Simulation summary

GGA-PBEsol run on PdNb2Te6, two-dimensional structure finished: work function = 4.6 eV
HSE06 run on TiVRhGa (110) (F-43m), 10.8 Å film (remark: doubtful: this k-mesh is coarse for a metal) finished: work function = 4.4 eV
WC run on Ta2W3Si10 (001) (C2/m), 10.2 Å film finished: work function = 4.2 eV
GGA-PBEsol run on BaIn2Ir4Sn4 (100) (I-42m), 10.6 Å film finished: work function = 4.3 eV
vdW-DF2 run on NbO, (110) film, about 10 Å thick finished: work function = 3.2 eV
HSE12 run on MoNiAu2 (110) (P4mm), 7.8 Å film finished: work function = 4.6 eV
GGA-PBEsol run on Ce2S3, (001) thin film, about 8 Å thick, with Te for the outermost S finished: work function = 4.0 eV
HSE06 run on YPd6Zn5 (010) (Cmmm), 6.2 Å film finished: work function = 4.3 eV
optPBE-vdW run on MgHfBi, (100) thin film, about 11 Å thick ({110} on the underlying tetragonal axes), with Hg for the outermost Mg finished: work function = 4.3 eV
HSE06 run on Sc4PdIn3, (110) film, about 9 Å thick (on the ordered crystal's own axes), with Tl for the outermost In finished: work function = 3.7 eV
r²SCAN+rVV10 run on MgYSc (100) (P4/nmm), 8.4 Å film finished: work function = 3.2 eV
r²SCAN run on Nb6MoCr (100) (I4/mmm), 9.0 Å film (remark: doubtful: the cells may be in different spin or electronic states, so their differences needn't come from the stated change) finished: work function = 4.5 eV
LDA run on IrCo7Ni2 (100) (C2/m), 6.2 Å film finished: work function = 4.3 eV
r²SCAN run on Sc2Au2Zn3 (100) (C2/m), 4.4 Å film finished: work function = 3.7 eV
MS0 run on AgIn5, (010) thin film, about 13 Å thick, with Ga for the outermost In finished: work function = 4.5 eV
r²SCAN run on YZrAs (100) (I4/mmm), 8.1 Å film finished: work function = 3.5 eV